According to r2SCAN+U, NaMoO2 (P63/mmc) has a net magnetization of 0.0 μB/atom.